Calculated properties

Within r2SCAN+rVV10, Sr2AuGaP (P2_1/m, No. 11) is found to have a states at the Fermi level per eV per atom of its element (Sr 4d) of 0.33, a states at the Fermi level per eV per atom of its element (Au 5d) of 0.059, a states at the Fermi level per eV per atom of its element (Ga 4s) of 0.11, a states at the Fermi level per eV per atom of its element (Ga 4p) of 0.32 and a states at the Fermi level per eV per atom of its element (P 3p) of 0.20.

Sr8SnBi5 (I-4, No. 82) was studied in r2SCAN+rVV10, where its states at the Fermi level per eV per atom of its element (Sr 4d) equals 0.062, its states at the Fermi level per eV per atom of its element (Sn 5s) equals 0.002, its states at the Fermi level per eV per atom of its element (Sn 5p) equals 0.44, its states at the Fermi level per eV per atom of its element (Bi 6s) equals 0.001 and its states at the Fermi level per eV per atom of its element (Bi 6p) equals 0.14.